Task: estimate the PBEsol result for a neutral missing O atom (V_O) in RuTlTeO₆ (space group P312) (27-atom cell).
Answer: density of states within about 0.4 eV of the Fermi energy 0.389 states/eV per atom, near-EF spin polarization -16.72 %, total spin moment ms of the cell 4.642 μ_B and largest atomic spin magnetic moment 1.038 μ_B

Task: estimate the r2SCAN result for Mn substituting for Ni in FePt2Ni (space group P4/mmm) (1 in 8).
Answer: density of states within about 0.4 eV of the Fermi energy 0.643 states/eV per atom, near-EF spin polarization -56.65 %, total spin moment ms of the cell 44.11 μ_B and largest atomic spin magnetic moment 3.986 μ_B

Q: What does r2SCAN give for Sn substituting for Si in Au4Si (space group C2221) (1 in 6)?
A: The density of states within about 0.4 eV of the Fermi energy is 0.160 states/eV per atom.

Task: estimate the r2SCAN result for ordered In₀.₄Al₀.₆Sb (space group I-4m2).
Answer: hole effective mass (harmonic mean over directions) 0.147 m₀